DFT results

reaction MoBr* + H* → Mo* + HBr* on Si-terminated tetragonal MoSi2(112) by r2SCAN+rVV10//rev-vdW-DF2 (remark: this method puts whole depositions too far uphill) -> energy of reaction with all species adsorbed separately 2.69 eV
Hf0.5Zr0.5O2 in the tetragonal P42/nmc structure with Sc replacing 6.25% of the cations, charge-balanced by vacancies on 1.56% of the O sites, epitaxial constraint: polar phase (111), biaxial strain +2%, orientation of lowest energy for this phase, 1 SQS, Hf15Zr15Sc2O63 by r2SCAN+rVV10 (remark: the tetragonal cell is distorted, and is tetragonal only on average) -> volume per cation 33.72 Å^3, (σ_xx + σ_yy)/2 with z along the plane normal, tensile positive 3.0 GPa